DFT results

crystal & space group & system & functional & calculated bandgap energy [eV] \\
\hline
(010) Bi1 Ca1 Na3 Sb2 Sr2 surface & Amm2 & film 20.9 angstroms in thickness & HSE06 hybrid DFT & 0.9 \\